Calculated properties

Compound	System	Theory	Remark	d_Mo-H [Å]	Shortest Mo-Mo bond distance [Å]	Longest Mo–Mo bond [Å]	Mo–C bond length to the adsorbate [Å]	Mo–In bond length to the adsorbate [Å]
bare Mo(110) slab	surface Mo atom (bonded to H and 10 Mo, and to C and In of the adsorbate; 0.3 Å above the adsorbate-free surface's top heavy atom) beside the adsorbed product of the step InMe3 → InMe2* + Me*, adsorbed at an areal density of 0.89/nm²	r²SCAN+rVV10	the product may have lower forms	2.14	2.74	3.25	2.23	3.15